Computed values

Calculations on Fe_Mg in rock-salt magnesia (overall spin moment 4 μB when the defect charge is +2, 5 μB when it is +1) with HSE yield a (2+/+) level relative to the valence band maximum of 0.23 eV and a (2+/+) level's depth below the conduction band minimum of 6.31 eV. As measured, MgO (Fm-3m) has a defect level below the conduction band of 3.3 eV (single crystal, for Fe, donor, Fe2+/Fe3+ on Mg site, high-temperature conductivity) and a defect level below the conduction band of 3.31 eV (for Fe, donor, Fe2+ to Fe3+ on Mg site, thermal ionisation, bulk).

Calculations on the reaction Y(CH3COO)* + CH3COOH(g) → Y(CH3COO)2* + H* (on O) at a top Y atom (originally bonded to 5 O) on clean (111) surface of bixbyite Y₂O₃ (surface unit cell of 1.94 nm²) with r2SCAN+rVV10 (remark: not checked against measurements; a state may be metastable) yield a reaction energy of the ligand uptake step of -2.14 eV.

Calculations on a Ga atom (bonded to 4 O; 3.66 Å from the defect) at interstitial H (charge +1; as a hydroxyl; nearest metals Zn at 2.3 Å, Ga at 2.3 Å, Zn at 2.4 Å, Ga at 2.6 Å and Ga at 2.6 Å) in amorphous oxide of Ga and Zn in the atomic ratio 1:1 with r²SCAN (remark: not checked against measurements; a learned potential made the glass; without the cell's charged background, about 0.2 eV higher per unit of positive charge; with the core hole its sign may differ) yield an initial-state Ga 1s core-level binding energy shift relative to the Ga average in the defect-free film of 0.28 eV and an initial-state ΔBE(Ga 1s) vs. the same atom without the defect of 0.14 eV.

With transition-state theory on RPBE//r2SCAN+rVV10, we obtain for the reaction Ga(CH3)2* + H* → GaCH3* + CH4(g) (elimination from an adsorbed fragment; the group's CH3 leaves with the other site's H, and its Ga atom bonds to that site) at two bonded surface atoms (Si-Ga(CH3)2 and Si-H) on silicon (110) passivated with hydrogen except at the sites involved (1.25 nm² surface cell) (remark: not checked against measurements) a common logarithm of the barrier-crossing rate coefficient in s⁻¹ at 400 °C of -1.7, a common logarithm of the barrier-crossing rate coefficient in s⁻¹ at 600 °C of 1.7, a common logarithm of the barrier-crossing rate coefficient in s⁻¹ at 800 °C of 3.8 and a common logarithm of the barrier-crossing rate coefficient in s⁻¹ at 1000 °C of 5.3.

With r2SCAN molecular dynamics, we obtain for one impact of a neutral 25 eV Ne atom on bare α-SiO₂ (quartz) (0001), siloxane-closed (incident along the normal, aimed at a point 0.1 Å from the highest Si atom, on a line that passes 1.57 Å from O at the top and 1.51 Å from O 0.1 Å below the top, slab at 0 K) (remark: one trajectory, not a mean) an E_kin of the remaining atoms at the final time step (291 fs) of 5.11 eV, a potential energy change at the end of the simulation (291 fs) of 5.90 eV and a time-integrated power lost through damping to the surrounding solid at the end of the 291 fs trajectory of 8.33 eV.

With r²SCAN, we obtain for an In atom (with a share of the trapped electrons; neighbours O at 2.12, 2.16 and 2.18 Å; H at 2.01 Å; nearest metal Zn at 2.68 Å; 1.53 Å from the defect) at an O vacancy holding one H (charge -1; as H on metal; the missing O was bonded to 1 In and 3 Zn; nearest metals In at 1.5 Å, Zn at 1.8 Å, Zn at 1.9 Å, Zn at 2.2 Å and In at 3.3 Å) in amorphous oxide of In and Zn in the atomic ratio 1:3 (remark: a learned potential made the glass; it may ionize in a larger cell; metals trap two of the electrons, and in HSE06 such forms are almost never as stable as charge +1) a gain ΔN_s in sphere-integrated s-state occupation, referenced to the same atom in the defect-free system of 0.07.

Calculations on the removal of one surface atom as GeF4(g) on initially bare Si₀.₅Ge₀.₅(100)-p(2×2) with buckled dimers after adsorption of 6.5 HF per nm² (surface unit cell of 1.23 nm²) with r2SCAN+rVV10 (remark: not checked against measurements; a rebuilt layer, which a real surface needn't reach; an upper bound; one random arrangement of the alloy) yield a removal energy at the easiest site found, with any ligands taken from the surface of 6.93 eV.

Calculations on the reaction Hf(N(CH3)2)4(NH3)* → Hf(N(CH3)2)3(NH3)* + N(CH3)2* on Hf/N-terminated HfN(100) with harmonic transition-state theory on optB88-vdW//rev-vdW-DF2 (remark: the same calculation in rev-vdW-DF2 missed its lab check on barriers) yield a log10 of the forward rate constant in s⁻¹ at 200 °C of 6.3, a log10 of the forward rate constant in s⁻¹ at 300 °C of 7.5, a log10 of the forward rate constant in s⁻¹ at 400 °C of 8.4 and a log10 of the reverse rate coefficient in s⁻¹ per surface site at 300 °C, for unit coverages of the reacting species of 0.2.

Calculations on carbon diffusing interstitially in zinc-blende indium(III) phosphide in F4̄3m (path: the lowest for long-range travel, charge +2) with r²SCAN yield a migration barrier E_m of 1.17 eV.

Calculations on the band of the symmetric Ru-O stretch of OH bonded to three Ru (one mode per cell) at the reacting site after the step H2O → OH* + H* (H2O dissociates at a bond to H) on uncovered (0001) face of ruthenium (1.0 nm² supercell) with rev-vdW-DF2 (remark: such values missed their lab check in r2SCAN+rVV10; the product may have lower forms) yield a harmonic normal-mode frequency of 437 cm⁻¹.

Calculations on the aqueous cleavage of the Ge-O bond of Ge(GeH3)3-OH (a cluster model of germanium) by HCl (3 further explicit waters, etchant at 1 mol/L, its parts already together, direct path with no adduct) with ωB97M-V/C-PCM//B3LYP-D4 (remark: this method missed its lab check; a deeper minimum may come first, from which it would be higher) yield a ΔG‡(25 °C, largest rise from reactants or any earlier minimum) of 29.5 kJ mol⁻¹ and a common logarithm of the transition-state theory (TST) rate per bond per second with 1 molar pre-associated etchant at 25 °C of 7.6.

With DFT-LDA, we obtain for Cd-doped wurtzite ZnO with Cd on 8.33% of cation sites ((0001) film, ε_xx = ε_yy = +3%, single SQS cell (Zn₄₄Cd₄O₄₈), single ferroelectric domain) (remark: the same calculation in r2SCAN+rVV10 missed its lab check) a d33,f along the film normal of 11.34 pm/V.

With HSE, we obtain for trivalent Si center back-bonded to two Si atoms and one O atom near the Si(001)/HfO₂ interface (0.6 Å into the Si from interface 2, the lower (001) face of Si against HfO2, total charge 0, reaction: Si-H + H2O → Si-OH + H2) (remark: one path at one site in one model; more than one step, with one saddle converged; not checked against measurements) an energy of the transition state with respect to a lone neutral passivated site and a free H₂O molecule of 1.68 eV.

Calculations on the entrance-channel complex of the protolysis ZrF₄(g) + HN(CH₃)₂(g) → Zr(N(CH₃)₂)F₃(g) + HF(g) (singlet state) with ωB97X-D3(BJ) yield a molar entropy at 298 K and 1 bar referenced to the isolated reactants of -154.4 J/(mol K) and a Hirshfeld partial charge summed over the first reactant's atoms of -0.27 e.

With r²SCAN, we obtain for AlN with 6.25% cation-site Si doping compensated by 2.08% cation-site vacancies in the layered-hexagonal (h-BN-type) phase, layers held planar (ε_xx = ε_yy = +1% referred to the wurtzite phase's (0001) plane, one SQS realization, Al₄₄Si₃N₄₈) (remark: not checked against measurements) an energy relative to the wurtzite film of 344.0 meV per formula unit.

Calculations on Li+Hf co-substituted GaN in the zinc blende structure (cation site fractions: Li 2.08%, Hf 4.17%) (fully relaxed, single Ga₄₅Hf₂LiN₄₈ SQS) with GGA-PBEsol (remark: not checked against measurements) yield an energy relative to the wurtzite-type (B4) structure of 21.5 meV per formula unit.

Calculations on Cl-doped Ru(0001)/bcc Ta(110) coincidence interface (A = 0.76 nm² per solute, coincidence lattice of 6:5 surface meshes, azimuthal rotation 19.5°, Ta strained by 0.2% and -1.8%) with r²SCAN (remark: not checked against measurements; an idealized interface, with no sites tried inside the Ta) yield an energy change on moving the solute from a substitutional site in bulk Ru to the most stable segregation site of -1.58 eV.

Calculations on Coᵢ in magnesium aluminum oxide spinel in Fd3̄m with DD-RSH-CAM yield a d_min(Co–O), q = +4 of 1.85 Å, a d_min(Co–O), q = +3 of 1.82 Å, a d_min(Co–O), q = +2 of 1.92 Å, a d_min(Co–O), q = +1 of 1.99 Å, a d_min(Co–O), q = 0 of 1.91 Å and a d_min(Co–O), q = -1 of 1.99 Å.

With LAK on r2SCAN geometries, we obtain for a Ga atom (neighbours O at 1.81, 1.82 and 1.87 Å; nearest metal Ga at 2.80 Å; 1.83 Å from the defect) with the most spin in its sphere at an O vacancy with one H 2.5 Å away (charge 0; as H on metal; the missing O was bonded to 2 Ga and 1 Zn; the metals nearest to the vacant site are Ga at 1.7 Å, Ga at 1.8 Å, Zn at 2.4 Å, Ga at 2.9 Å and Ga at 3.1 Å) in amorphous Ga-Zn oxide (Ga:Zn = 5:1) (remark: a learned potential made the glass; this form is never the stable one in HSE06) a s-channel spin population in the atom's projector augmented-wave sphere of 0.061 electrons, a p-projected spin density integrated over the atomic PAW sphere of 0.102 electrons and a d-orbital spin population in the atom's PAW sphere of 0.013 electrons.

Calculations on gaseous Te(vinyl)2 (name: divinyltellurium) with binary-encounter-Bethe (BEB) theory on G0W0 levels//ωB97X-D3(BJ) (remark: not checked against measurements) yield a total ionization cross section at an incident electron energy of 8 eV of 0.108 Å², a total ionization cross section at an incident electron energy of 10 eV of 0.833 Å², a total ionization cross section at an incident electron energy of 12 eV of 2.02 Å², a total ionization cross section at an incident electron energy of 15 eV of 4.25 Å², a total ionization cross section at an incident electron energy of 20 eV of 7.83 Å² and a total ionization cross section at an incident electron energy of 30 eV of 12.7 Å².

Calculations on a C atom (bonded to 2 H and C, and to O of the surface) of intact adsorbed C2H4 on bare m-HfO₂(001) surface (adsorption density 0.95 nm⁻²) with PBEsol ΔSCF on r2SCAN+rVV10 geometries (remark: not checked against measurements; the surface is metastable, as it has a lower form; a bond of the surface opens) yield a C 1s binding energy shift relative to C bonded to 2 H and C in gas-phase C₂H₄ of 0.47 eV.

With RPBE//rev-vdW-DF2, we obtain for the CH₂CHCH₂* → CH₂CHCH* + H* step on Ni-terminated δ-Ni₂Si(100), indexed with b < a < c, at an Si precoverage of 11.5 nm⁻² (1.05 nm² surface supercell) (remark: the surface itself rearranges; the barrier may be too high, as the path starts above the reactants' lowest state) an activation energy from the adsorbed reactant of 1.43 eV.

With RPBE//rev-vdW-DF2, we obtain for the reaction MoCp(CO)(NO)* → MoCp(NO)* + CO* on Mo(111) (remark: this method puts whole depositions too far uphill) a ΔE_rxn (species adsorbed separately) of 0.29 eV.

With GGA-PBEsol, we obtain for the band of the bend of CH bonded to two C and Ru (mixed with the C-C stretch of CH bonded to two C and Ru; the 4th highest in wavenumber of 6 such; 2 modes per cell) at the reacting site after the step RuCp2 → Ru(C5H5)* + C5H5* on bare Ir(111) (1.0 nm² cell) (remark: such values missed their lab check in r2SCAN+rVV10; the product may have lower forms) an intensity-weighted centroid of the harmonic frequencies of 992 cm⁻¹.